First-principles data

WC gives ScCdPd4 (#216) (remark: doubtful: it includes the strain energy of another functional's geometry) a formation energy from the elements of -0.54 eV/atom. DFT (PBEsol) predicts that CaTi2Pt2 (#139) has a formation energy from the elements of -0.78 eV/atom. DFT (PBEsol) gives Cd2AlNO2 (#36) a formation energy from the elements of -1.25 eV/atom. DFT-LDA gives CsBeP (P63/mmc) (remark: doubtful: it includes the strain energy of another functional's geometry) a formation energy from the elements of -0.40 eV/atom. r2SCAN meta-GGA gives Sc2Zr3Zn2 (R3m) a formation energy from the elements of -0.19 eV/atom. MACE-MPA-0 (machine-learned potential) predicts that BeZn3O4 (#121) has a formation energy from the elements of -1.86 eV/atom. r2SCAN+D3(BJ)-ATM+SOC gives Hf2TiSe4Te2 (#12) a formation energy from the elements of -1.26 eV/atom. mBEEF gives Ba2SeH2 (P-3m1) a formation energy from the elements of -1.30 eV/atom.